Formula; Symmetry; System; Theory; Remark; Result
trigonal BiAlTeO6; #149; -; r²SCAN; -; "elastic constant (C11) 301 GPa; elastic constant (C12) 122 GPa; elastic constant (C13) 98.0 GPa; elastic constant (C33) 200 GPa; elastic constant (C44) 79.2 GPa; elastic constant (C15) 29.1 GPa"
triclinic AuIrF6; #2; -; r2SCAN+rVV10; -; isochoric specific heat at 298 K 0.330 J/(g K)
tetragonal KInTe2; #140; 300 K; r2SCAN+rVV10; -; "median speed (heat carriers along the best direction) 1.3 km/s; median lifetime (heat carriers along the best direction) 11 ps"
cubic MgAgP; #216; -; r²SCAN; -; "electronic permittivity 11.8; ionic permittivity 8.43; refractive index 3.44; birefringence 0.000; reflectance below the gap 0.302; electronic polarisability 10.6 Å³ per formula unit"
trigonal MnPd2O6; #162; -; r2SCAN+rVV10; -; isochoric specific heat at 298 K 0.430 J/(g K)
monoclinic Sr2Mg2As3; #12; -; r2SCAN and r2SCAN+rVV10; -; static permittivity 14.7
BaTa2N4; Cc; -; r²SCAN; -; elastic constant (C46) -0.2 GPa
cubic YInF6; #225; p-type transport; r2SCAN with spin–orbit coupling; -; "highest power factor over relaxation time (300 K) 32 ×10¹⁰ W/(m K² s); highest power factor over relaxation time (600 K) 42 ×10¹⁰ W/(m K² s); highest power factor over relaxation time (900 K) 46 ×10¹⁰ W/(m K² s)"
tetragonal SrAgSF; #129; -; r²SCAN; -; "strongest Raman line 57 cm-1; strongest Raman line percent of area 48; strongest Raman line efficiency 340 ×10⁻⁹ per cm per sr; total Raman efficiency 720 ×10⁻⁹ per cm per sr; mean electronic permittivity 4.68"
half-Heusler TiPtSn; #216; p-type transport; r2SCAN with spin–orbit coupling; The undoped crystal's own electrons and holes change the coefficient by 10 μV/K or more up to 10¹⁸ per cm³ at 600 K and up to 10¹⁹ at 900 K, and the second set's often at heavier doping and lower temperature too. Those values hang on the gap, and on giving electrons and holes the same relaxation time; "Seebeck coefficient at 900 K (doping 1e+18 per cm³) 139 μV/K; Seebeck coefficient at 900 K (doping 1e+19 per cm³) 479 μV/K; Seebeck coefficient at 900 K (doping 1e+20 per cm³) 364 μV/K; Seebeck coefficient at 900 K (doping 1e+21 per cm³) 183 μV/K"
orthorhombic Ba5P4; #64; -; r2SCAN and r2SCAN+rVV10; -; "electronic permittivity 8.30; ionic permittivity 14.2; refractive index 2.88; birefringence 0.051; reflectance below the gap 0.235; electronic polarisability 49.2 Å³ per formula unit"
rhombohedral Pt2In14Ga3O8F15; #148; -; r²SCAN; -; "vibrational free energy (50 K) 44 meV/atom; vibrational free energy (100 K) 41 meV/atom; vibrational free energy (200 K) 24 meV/atom; vibrational free energy (298 K) -1 meV/atom; vibrational free energy (600 K) -120 meV/atom; vibrational free energy (1000 K) -335 meV/atom"